{"formula": "TiW2O7", "sg": "P-1", "xc": "r2SCAN+U+rVV10", "E_form [eV/atom]": -2.46}
{"formula": "ScVMoO7", "sg": "P-1", "xc": "r2SCAN+rVV10", "atomic volume [Å3/atom]": 15.0}